Simulation summary

r2SCAN meta-GGA gives Ti₄InSiC₂ (space group #187) a formation energy of -0.8 eV per atom.

r2SCAN meta-GGA predicts that Ta₃Pd₂Pt₂ (space group #65) has a formation energy of -0.5 eV per atom.

r2SCAN meta-GGA gives YPt2Zn2 (space group P21/m) a formation energy of -0.8 eV per atom.

r2SCAN meta-GGA gives V2CoRh5 (space group Pbam) a formation energy of -0.4 eV per atom.

r2SCAN meta-GGA gives NaCr₅S₈ (space group #8) a formation energy of -1.1 eV per atom.

r²SCAN+rVV10 gives C₁₀H₁₂N₂O₁₀S₂Zn (space group #14) a formation energy of -0.7 eV per atom.

r2SCAN meta-GGA gives La₂Fe₂Ge₂N (space group #12) a formation energy of -0.8 eV per atom.

r2SCAN meta-GGA predicts that Li₅ScO₄ (space group #10) has a formation energy of -2.5 eV per atom.

r²SCAN+U predicts that Mg₂NbVO₆ (space group #146) has a formation energy of -2.9 eV per atom.

r2SCAN meta-GGA predicts that Pd8Ga2Ge (space group C2/m) has a formation energy of -0.5 eV per atom.

r²SCAN+U gives RbNiFeF6 (space group P312) a formation energy of -2.6 eV per atom.

r2SCAN meta-GGA gives Sr₃Pd₂Al₃ (space group #62) a formation energy of -0.5 eV per atom.

r2SCAN meta-GGA predicts that EuI3O9 (space group P21/c) has a formation energy of -0.9 eV per atom. When EuI3O9 (phase not stated) is measured, the formation enthalpy is -308.4 kcal/mol (298 K).

r2SCAN meta-GGA predicts that Ti₅MoGa₂ (space group #115) has a formation energy of -0.3 eV per atom.

r2SCAN meta-GGA predicts that Ba₂Pt₂GaSn₃ (space group #8) has a formation energy of -0.8 eV per atom.

r²SCAN+U gives NiGeO₃ (space group #51) a formation energy of -1.6 eV per atom.

r²SCAN+rVV10 gives Cs₂RbAlSb₂ (space group #72) a formation energy of -0.6 eV per atom.

r2SCAN meta-GGA predicts that CrAs2 (space group Pnnm) has a formation energy of -0.3 eV per atom.

r²SCAN+rVV10 predicts that NaAg₂RhCl₈ (space group #2) has a formation energy of -0.9 eV per atom.

r2SCAN meta-GGA predicts that Pd₄Au₃Ga (space group #139) has a formation energy of -0.3 eV per atom.

r²SCAN+rVV10 gives K₂SrNpSe₄ (space group #10) a formation energy of -1.8 eV per atom.

r2SCAN meta-GGA predicts that Ba₃YPt₂O₉ (space group #164) has a formation energy of -2.2 eV per atom.

r²SCAN+rVV10 gives C₁₃H₁₇BrO₃ (space group #4) a formation energy of -0.2 eV per atom.

r²SCAN+rVV10 predicts that SrSbAs (space group #35) has a formation energy of -0.9 eV per atom.

r²SCAN+U gives KNiTc₂O₈ (space group #12) a formation energy of -1.7 eV per atom.

r²SCAN+U gives Li₂CeNiO₄ (space group #119) a formation energy of -2.4 eV per atom.

r²SCAN+rVV10 gives Tl₃In₂GaI₆ (space group #12) a formation energy of -0.5 eV per atom.

r²SCAN+rVV10 predicts that KScSe₄ (space group #125) has a formation energy of -1.2 eV per atom.

r²SCAN+U predicts that Na2NiGaO4 (space group P2/m) has a formation energy of -1.7 eV per atom.

r2SCAN meta-GGA gives YScCu₂As₄ (space group #99) a formation energy of -0.9 eV per atom.

r2SCAN meta-GGA gives Hf8Rh2O (space group C2/m) a formation energy of -0.8 eV per atom.

r²SCAN+rVV10 predicts that K₃Ce₂DySe₆ (space group #12) has a formation energy of -2.0 eV per atom.